{"formula": "(01-18)-oriented HfTaC₂ surface", "sg": "R-3m, rhombohedral", "xc": "r2SCAN", "CO adsorption energy using the regularized-restored SCAN (r²SCAN) functional [eV]": -0.953}